When half-Heusler ZrPdSn is calculated with HSE06 + SOC, the Seebeck coefficient α at room temperature without doping is -337 μV K⁻¹, the Seebeck coefficient α at 600 K without doping is -179 μV K⁻¹ and the Seebeck coefficient α at 900 K without doping is -123 μV K⁻¹.

When Cu2BeGeTe4 [I-4, tetragonal] is calculated with HSE06 + SOC, the intrinsic conductivity per unit relaxation time (σ/τ) at room temperature is 6.6e-05 ×10¹⁸ per Ω m s, the intrinsic conductivity per unit relaxation time (σ/τ) at T = 600 K is 0.028 ×10¹⁸ per Ω m s and the intrinsic conductivity per unit relaxation time (σ/τ) at T = 900 K is 0.28 ×10¹⁸ per Ω m s.

When WC-type tantalum nitride is calculated with r2SCAN, the rms thermal displacement of Ta atoms parallel to c at 298 K is 0.035 angstrom, the rms vibrational amplitude of tantalum in a direction perpendicular to c at 298 K is 0.038 angstrom, the rms thermal displacement of N atoms parallel to c at 298 K is 0.053 angstrom and the rms vibrational amplitude of nitrogen in a direction perpendicular to c at 298 K is 0.054 angstrom.

We ran r2SCAN + SOC on holes in NbOCl3 [P-421m] (remark: The holes are so heavy that they may hop rather than move in bands, which the calculation assumes) and found that its thermoelectric power at 600 K and a carrier density of 1e+18 cm⁻³ is 851 μV K⁻¹, its thermoelectric power at 600 K and a carrier density of 1e+19 cm⁻³ is 652 μV K⁻¹, its thermoelectric power at 600 K and a carrier density of 1e+20 cm⁻³ is 454 μV K⁻¹ and its thermoelectric power at 600 K and a carrier density of 1e+21 cm⁻³ is 256 μV K⁻¹.

We ran r2SCAN on wurtzite-stannite Cu2HgSiSe4 and found that its fixed-lattice dE_VBM/dT at room temperature is -0.01 meV/K, its shift of the valence band top due to zero-point vibrations in a fixed cell is 13 meV and its electron–phonon renormalisation of the valence band maximum at room temperature with fixed lattice parameters is 6 meV.

We ran r2SCAN on KNdW2O8 [C2/m] and found that its rms displacement of K along the a axis at 298 K is 0.105 angstrom, its b-axis RMS displacement of K at 298 K is 0.149 angstrom, its rms thermal displacement of K atoms parallel to c at 298 K is 0.106 angstrom, its rms displacement of Nd along the a axis at 298 K is 0.072 angstrom, its b-axis RMS displacement of Nd at 298 K is 0.069 angstrom and its rms thermal displacement of Nd atoms parallel to c at 298 K is 0.075 angstrom.

We ran r2SCAN on rock-salt indium nitride (at 300 K) and found that its phononic part of the thermal conductivity is 15 W/m-K, its isotopically pure lattice thermal conductivity is 15 W/m-K, its κ_lat (grain size 100 nm) is 8.0 W/m-K, its thermal diffusivity of the lattice is 5.3 mm²/s, its isochoric heat capacity per unit volume is 2.76 MJ/(m³ K) and its heat-capacity-weighted anharmonic linewidth-to-frequency ratio in percent is 4.6. In the lab, InN (wurtzite, P63mc) shows a thermal conductivity of 1 W/(cm K), or 100 W/(m K) (300 K).

We ran HSE06 on K2BeO2 [P21/c, monoclinic] and found that its ion-clamped dielectric constant is 2.50, its refractive index is 1.58, its double refraction is 0.004, its normal-incidence reflectance below the band gap is 0.051 and its electronic polarizability is 6.32 Å³ per formula unit.

When CaCu(SeO3)2 [C2/c] is calculated with r2SCAN and HSE06, the static dielectric constant is 7.4.

When electrons in In4Se3S [P63mc] is calculated with HSE06 + SOC, the thermoelectric power at 900 K and a carrier density of 1e+18 cm⁻³ is -395 μV K⁻¹, the thermoelectric power at 900 K and a carrier density of 1e+19 cm⁻³ is -206 μV K⁻¹ and the thermoelectric power at 900 K and a carrier density of 1e+20 cm⁻³ is -81 μV K⁻¹.

When PdSiS3 [C2/m, monoclinic] (at 600 K) is calculated with r2SCAN+rVV10, the single-grain lattice thermal conductivity κl (a axis, 100 nm grain) is 0.51 W/m-K, the lattice thermal conductivity along the b axis within a single 100 nm grain is 17 W/m-K and the lattice contribution to the thermal conductivity along c within one grain of size 100 nm is 0.72 W/m-K.

We ran r2SCAN+rVV10 on Ba3AlS4Cl [Pnma, orthorhombic] (at 300 K) and found that its phononic part of the thermal conductivity is 0.85 W/m-K, its isotopically pure lattice thermal conductivity is 0.86 W/m-K, its κ_lat (grain size 100 nm) is 0.70 W/m-K, its thermal diffusivity of the lattice is 0.61 mm²/s, its isochoric heat capacity per unit volume is 1.39 MJ/(m³ K) and its heat-capacity-weighted anharmonic linewidth-to-frequency ratio in percent is 3.7.

When ordered Ba0.5Ca0.5Te [R-3m, rhombohedral] is calculated with r2SCAN+rVV10, the single-axis rms displacement u_rms (Ba, 0 K) is 0.041 angstrom, the single-axis rms displacement u_rms (Ca, 0 K) is 0.056 angstrom and the single-axis rms displacement u_rms (Te, 0 K) is 0.041 angstrom.

We ran r2SCAN+rVV10 on GaSbO3 [R-3, rhombohedral] (at 300 K) and found that its cubic anharmonic force as a percentage of the harmonic force at classical thermal displacements is 15, its percentage contribution of four-phonon processes to the scattering of heat-carrying phonons is 3 and its off-diagonal contribution to lattice thermal conductivity in percent is 1.

We ran r2SCAN + SOC on BaMg2Si2 [I4/mmm, tetragonal] (remark: The undoped crystal's own electrons and holes change the coefficient by 10 μV/K or more up to 10²¹ per cm³ at 300 K, up to 10²¹ at 600 K and up to 10²¹ at 900 K, and the second set's often at heavier doping and lower temperature too. Those values, of which some even have their sign reversed, hang on the overlap, and on giving electrons and holes the same relaxation time. r2SCAN can close a real gap. HSE06 gives these bands no gap) and found that its ni at room temperature is 4.1e+20 per cm³, its ni at 600 K is 4.6e+20 per cm³ and its ni at 900 K is 5.7e+20 per cm³.

When SrB2Se4 [Cc, monoclinic] is calculated with r2SCAN, the mean longitudinal optical phonon energy is 16 meV.